Simulation summary

compound & symmetry & case & functional & result \\
\hline
BeCd4Te5 & Imm2 & (100) surface, 8.9 Å film & DFT (r2SCAN) & surface energy σ 0.25 J m-2 \\
tetragonal CaGa$_3$Rh & I4mm & neutral vacant gallium site (8-fold site), 25-atom supercell, referenced to the pure elements & MACE-MPA-0 (machine-learned potential) & formation enthalpy 1.78 eV \\
rhombohedral PtRu$_6$ (11$\bar{2}$0) & R$\bar{3}$m & t$_{film}$ = 4.0 Å & r2SCAN+SOC & E$_{vac}$ − E$_F$ 4.51 eV \\
hexagonal Ta$_3$Te$_4$ & P6$_3$/m & - & optB88-vdW & mean density of states in a window of roughly ±0.4 eV centred on E$_F$ 0.432 states/eV per atom \\
tetragonal SZr (100) & P4/nmm & t$_{film}$ = 8.9 Å & DFT-PBEsol & E$_{vac}$ − E$_F$ 3.33 eV \\
AgHg2AlSe4 & I-42m & (100) surface, 12.0 Å film & DFT-PBEsol & valence band maximum below the vacuum level 5.97 eV \\
orthorhombic ClO$_3$SeTb (010) & Pnma & t$_{film}$ = 3.5 Å & PBEsol+SOC & maximum spin magnetic moment on a single atom 5.716 μ_B; magnitude of the largest atomic orbital magnetic moment 1.281 μ_B \\
V4In2CN & P-3m1 & P substituting for N, 1 in 4 & r2SCAN+SOC & mean density of states in a window of roughly ±0.4 eV centred on E$_F$ 0.734 states/eV per atom \\